Calculations on an unsupported nanowire of diameter 0.64 nm with its axis along [110], made of Mo₃Si in Pm3̄n, #223 (15 atoms per repeat, as Mo11Si4) with r²SCAN (remark: magnetic here, unlike the bulk, perhaps spuriously; functionals differ widely on its moments; its moments gain little, and may vanish with more k-points) yield a highest atom-resolved magnetic moment of 0.22 Bohr magnetons, a minimum local magnetic moment (negative if antiparallel to the largest) of -0.13 Bohr magnetons and a sum of local magnetic moments per 15-atom cell of 0.17 Bohr magnetons. Calculations on (0001) cleavage of SiC in P6₃mc, #186 (6H polytype, cut between atomic planes 1.89 Å apart, with Si outermost on one side and C on the other) with r²SCAN yield a maximum local magnetic moment at a rigid opening of 1.4 Å of 0.29 Bohr magnetons, a maximum local magnetic moment at a rigid opening of 1.9 Å of 0.40 Bohr magnetons, a maximum local magnetic moment at a rigid opening of 2.6 Å of 0.44 Bohr magnetons and a maximum local magnetic moment at a rigid opening of 3.6 Å of 0.45 Bohr magnetons. Calculations on a free-standing 0.87 nm diameter [110] nanowire of Co in Fm-3m (14 atoms per repeat) with r²SCAN on rescaled PBEsol geometries (remark: a lower magnetic state may have been missed) yield a highest atom-resolved magnetic moment of 1.98 Bohr magnetons, a minimum local magnetic moment (negative if antiparallel to the largest) of 1.85 Bohr magnetons and a sum of local magnetic moments per 14-atom cell of 26.70 Bohr magnetons. With RPBE on rescaled r²SCAN geometries, we obtain for an unsupported nanowire of diameter 0.79 nm with its axis along [110], made of TaC in Fm3̄m, #225 (14 atoms per repeat, as Ta7C7) (remark: functionals differ widely on its moments) a highest atom-resolved magnetic moment of 0.27 Bohr magnetons, a minimum local magnetic moment (negative if antiparallel to the largest) of -0.01 Bohr magnetons and a sum of local magnetic moments per 14-atom cell of 0.72 Bohr magnetons. Calculations on cleavage along a (101̄0) plane doped with Te at N sites in AlN in P6₃mc, #186 (wurtzite structure, 1.62 Te per nm² or 1 per 4 primitive cells of the plane, neutral cell, cut between atomic planes 1.79 Å apart, with Al and N outermost on both sides) with r²SCAN yield a maximum local magnetic moment at a rigid opening of 0.25 Å of 0.10 Bohr magnetons, a maximum local magnetic moment at a rigid opening of 0.45 Å of 0.10 Bohr magnetons, a maximum local magnetic moment at a rigid opening of 0.65 Å of 0.09 Bohr magnetons, a maximum local magnetic moment at a rigid opening of 0.9 Å of 0.08 Bohr magnetons, a maximum local magnetic moment at a rigid opening of 1.4 Å of 0.09 Bohr magnetons and a maximum local magnetic moment at a rigid opening of 2.2 Å of 0.08 Bohr magnetons. Calculations on an unsupported nanowire of diameter 1.29 nm with its axis along [100], made of Al₃Ti in I4/mmm, #139 (D022 structure, 32 atoms per repeat, as Al24Ti8) with PBEsol on rescaled r²SCAN geometries yield a highest atom-resolved magnetic moment of 1.05 Bohr magnetons, a minimum local magnetic moment (negative if antiparallel to the largest) of -0.05 Bohr magnetons and a sum of local magnetic moments per 32-atom cell of 1.87 Bohr magnetons. Calculations on a free-standing 0.77 nm diameter [111] nanowire of Nb3Al in Pm-3n (24 atoms per repeat, as Al6Nb18) with RPBE on rescaled r²SCAN geometries (remark: functionals differ widely on its moments) yield a highest atom-resolved magnetic moment of 0.13 Bohr magnetons, a minimum local magnetic moment (negative if antiparallel to the largest) of -0.02 Bohr magnetons and a sum of local magnetic moments per 24-atom cell of 1.05 Bohr magnetons. With r²SCAN, we obtain for an unsupported nanowire of diameter 2.05 nm with its axis along [100], made of TaP in I4₁md, #109 (70 atoms per repeat, as Ta35P35) (remark: partly reconstructed from the ideal cut; magnetic here, unlike the bulk, perhaps spuriously; another spin state competes) a highest atom-resolved magnetic moment of 0.44 Bohr magnetons, a minimum local magnetic moment (negative if antiparallel to the largest) of -0.35 Bohr magnetons and a sum of local magnetic moments per 70-atom cell of 0.74 Bohr magnetons. Calculations on an unsupported nanowire of diameter 1.28 nm with its axis along [001], made of TiSi₂ in Fddd, #70 (with a the shortest axis and c the longest, 78 atoms per repeat, as Ti26Si52) with PBEsol on rescaled r²SCAN geometries (remark: partly reconstructed from the ideal cut; functionals differ widely on its moments) yield a highest atom-resolved magnetic moment of 0.10 Bohr magnetons, a minimum local magnetic moment (negative if antiparallel to the largest) of -0.02 Bohr magnetons and a sum of local magnetic moments per 78-atom cell of 0.08 Bohr magnetons. With RPBE on rescaled r²SCAN geometries, we obtain for an isolated 0.68 nm thick (112) slab of NbAs in I4₁md, #109 (6 atomic layers, unlike faces with the top one Nb-terminated, with 3.2 N atoms/nm² adsorbed in an ordered layer on the top face) (remark: functionals differ widely on its moments) a highest atom-resolved magnetic moment of 0.00 Bohr magnetons. With PBEsol on rescaled r²SCAN geometries, we obtain for a free-standing 0.56 nm diameter [110] nanowire of Al3Zr in I4/mmm (D023 structure, 8 atoms per repeat, as Al6Zr2) (remark: partly reconstructed from the ideal cut) a highest atom-resolved magnetic moment of 0.21 Bohr magnetons, a minimum local magnetic moment (negative if antiparallel to the largest) of 0.00 Bohr magnetons and a sum of local magnetic moments per 8-atom cell of 0.46 Bohr magnetons. Calculations on an isolated 1.16 nm thick (0001) slab of Al₃Ir in P6₃/mmc, #194 (9 atomic layers, both faces Al-terminated and cut 1.32 Å above the next Al/Ir layer) with r²SCAN (remark: magnetic here, unlike the bulk, perhaps spuriously) yield a highest atom-resolved magnetic moment of 0.11 Bohr magnetons, a minimum local magnetic moment (negative if antiparallel to the largest) of 0.00 Bohr magnetons and a sum of local magnetic moments per 12-atom cell of 0.46 Bohr magnetons. Calculations on an isolated 0.72 nm thick (0001) slab of TaN in P6̄m2, #187 (5 atomic layers, both faces Ta-terminated, with 6.7 H atoms/nm² adsorbed in an ordered layer on the top face) with PBEsol on rescaled r²SCAN geometries (remark: functionals differ widely on its moments) yield a highest atom-resolved magnetic moment of 0.00 Bohr magnetons. Calculations on an unsupported nanowire of diameter 2 nm with its axis along [110], made of MoSi₂ in I4/mmm, #139 (106 atoms per repeat, as Mo36Si70) with PBEsol on rescaled r²SCAN geometries (remark: functionals differ widely on its moments; its moments gain little, and may vanish with more k-points) yield a highest atom-resolved magnetic moment of 0.00 Bohr magnetons. Calculations on cleavage along a (111) plane doped with Ta at Rh sites in Rh in Fm3̄m, #225 (4.0 Ta per nm² or 1 per 4 primitive cells of the plane, neutral cell, cut between atomic planes 2.19 Å apart) with r²SCAN (remark: r2SCAN probably overstates the clean faces' magnetism) yield a maximum local magnetic moment at a rigid opening of 1.4 Å of 0.44 Bohr magnetons, a maximum local magnetic moment at a rigid opening of 2.2 Å of 0.53 Bohr magnetons and a maximum atomic moment m_max in the large-separation limit of rigid cleavage of 0.50 Bohr magnetons.